β-ZrF$_4$(100) with one additional formula unit of ZrF$_4$, ligand transfer F* + SiHCl(CH3)2 → Cl* + SiHF(CH3)2, which hands Cl to the added Zr atom (originally bonded to 6 F), surface unit cell of 1.54 nm² / r2SCAN+rVV10 / zero-point correction to the activation barrier (from the adsorbed state) 0.00 eV / zero-point correction to the transition-state energy (relative to the separated reactants) 0.04 eV / zero-point correction to the adsorption energy before reaction 0.04 eV / zero-point correction to the reaction energy (from the separated reactants to the separated products) 0.00 eV
Fd-3m Ge_(1−x)Si_x with x = 1.85% (8.1×10²⁰ substitutional Si atoms per cm³), neutral dopants in a periodic supercell, undoped r2SCAN lattice parameters, without SOC, CBM taken at L / r2SCAN (remark: not checked against measurements) / number of free carriers per dopant in the host's bands 0.00
Mo native oxide, modeled as a-MoO$_3$ with 4.1 OH/nm², MoO2Cl2 adsorbed on a full inhibitor layer of butylphosphonic acid (bound by BuPO3H2 + OH* → PC4H10O3* + H2O; 3.4 per nm²), 1.46 nm² surface unit cell / transition-state theory on HSE06-D3(BJ)//r2SCAN+rVV10 (remark: not checked against measurements; one patch of a glass that a learned potential made; with estimated vibrations) / log10 of the rate constant of molecular desorption in s⁻¹ (250 °C) 11.5 / log10 of the rate constant of molecular desorption in s⁻¹ (400 °C) 13.0
gaseous SnHCl3, name: trichlorohydridotin / ωB97X-D3(BJ) / Sn-H distance 1.683 Å / Sn-Cl distance (center to ligand) 2.289 Å / Cl-Sn-Cl angle 107 degrees / Cl-Sn-H angle 111 degrees